Computed values

We ran r2SCAN molecular dynamics on a recoiling O atom in HfO2 (monoclinic baddeleyite structure, axes a < b < c, β = 99°, bonded to 4 Hf, 192-atom cell at 0 K, kicked about 3° off [001], 50° from pointing at a bonded neighbour, on a line that passes 0.2 Å from the O atom 2.6 Å ahead) (remark: this method missed its lab check in oxides; may be off, as a trajectory didn't conserve energy well; from the kinematics of one head-on collision with a free atom) and found that its minimum incident Xe ion energy to transfer the threshold displacement energy (any surviving defect) is 50.9 eV and its knock-on threshold Eth (incident electron energy, any stable defect) is 128 keV.
We ran r2SCAN molecular dynamics on the Si primary knock-on atom (PKA) in cubic Si (space group Fd-3m, #227) (coordination 4 Si, 144-atom box, 0 K, recoil angle ≈3° to [-2-1-1] and 59° to a PKA-to-neighbor bond vector, impact parameter b = 0.8 Å for Si 4.4 Å ahead) (remark: not checked against measurements; may be too low, as the damage wasn't relaxed; from the kinematics of one head-on collision with a free atom) and found that its minimum incident Xe ion energy to transfer the threshold displacement energy (any surviving defect) is 19.6 eV and its knock-on threshold Eth (incident electron energy, any stable defect) is 129 keV.
When the Ge primary knock-on atom (PKA) in cubic SiGe (space group F-43m, #216) (4-fold coordinated by Si, 144 atoms in the cell, 0 K, knock-on direction ≈3° from [110] and 33° from an outward bond vector, Ge atom 3.9 Å ahead and 0.2 Å off that line) is calculated with r2SCAN molecular dynamics (remark: not checked against measurements; the damage is inferred, as a replacement chain ran right across the periodic cell; from the kinematics of one head-on collision with a free atom), the minimum incident Xe ion energy to transfer the threshold displacement energy (any surviving defect) is 28.3 eV and the knock-on threshold Eth (incident electron energy, any stable defect) is 557 keV.
When the N primary knock-on atom (PKA) in Si3N4 (beta-Si3N4, struck atom on no threefold rotation axis, 3 bonds to Si, simulation box of 182 atoms at 0 K, momentum transferred along [-0.28 -0.4 0.68 1], 27° from the vector to a bonded atom, N atom 2.8 Å ahead and 0.5 Å off the recoil line) is calculated with r2SCAN molecular dynamics (remark: not checked against measurements; from the kinematics of one head-on collision with a free atom), the minimum incident Xe ion energy to transfer the threshold displacement energy (any surviving defect) is 74.6 eV and the knock-on threshold Eth (incident electron energy, any stable defect) is 145 keV.
We ran r2SCAN molecular dynamics on a recoiling O atom in SiO2 (α-quartz structure, bonded to 2 Si, 180-atom cell at 0 K, kicked along [0.1 0.09 -0.19 1], 54° from pointing at a bonded neighbour, on a line that passes 1.3 Å from the Si atom 1.0 Å ahead) (remark: this method missed its lab check in oxides; from the kinematics of one head-on collision with a free atom) and found that its minimum incident Xe ion energy to transfer the threshold displacement energy (any surviving defect) is 38.7 eV and its knock-on threshold Eth (incident electron energy, any stable defect) is 99.7 keV.
We ran r2SCAN molecular dynamics on a recoiling O atom in MgO (space group Fm-3m) (bonded to 6 Mg, 184-atom cell at 0 K, kicked along [-0.38 0.53 1], 33° from pointing at a bonded neighbour, on a line that passes 1.1 Å from the Mg atom 1.8 Å ahead) (remark: this method missed its lab check in oxides; from the kinematics of one head-on collision with a free atom) and found that its minimum incident Xe ion energy to transfer the threshold displacement energy (any surviving defect) is 88.3 eV and its knock-on threshold Eth (incident electron energy, any stable defect) is 207 keV.
We ran r2SCAN molecular dynamics on a recoiling Si atom in SiC (space group P63mc) (4H polytype, on one of the polytype's inequivalent sites, bonded to 4 C, 192-atom cell at 0 K, kicked along [0.71 0.07 -0.78 1], 22° from pointing at a bonded neighbour, on a line that passes 0.7 Å from the C atom 1.8 Å ahead) (remark: not checked against measurements; from the kinematics of one head-on collision with a free atom) and found that its minimum incident Xe ion energy to transfer the threshold displacement energy (any surviving defect) is 111 eV and its knock-on threshold Eth (incident electron energy, any stable defect) is 540 keV.
When the C primary knock-on atom (PKA) in cubic C (space group Fd-3m, #227) (coordination 4 C, 184-atom box, 0 K, recoil angle ≈3° to [110] and 37° to a PKA-to-neighbor bond vector, impact parameter b = 0.1 Å for C 2.5 Å ahead) is calculated with r2SCAN molecular dynamics (remark: not checked against measurements; from the kinematics of one head-on collision with a free atom), the minimum incident Xe ion energy to transfer the threshold displacement energy (any surviving defect) is 192 eV and the knock-on threshold Eth (incident electron energy, any stable defect) is 258 keV.
We ran r2SCAN molecular dynamics on the O primary knock-on atom (PKA) in Si2N2O (sinoite-type, a > b > c, coordinated by 2 Si, 200-atom cell, T = 0 K, initial velocity along [0.34 -0.12 -1], 70° from a bond vector toward a neighbor, aimed to miss the N atom 3.4 Å ahead by 0.9 Å) (remark: this method missed its lab check in oxides; from the kinematics of one head-on collision with a free atom) and found that its minimum incident Xe ion energy to transfer the threshold displacement energy (any surviving defect) is 26.9 eV and its knock-on threshold Eth (incident electron energy, any stable defect) is 70.9 keV.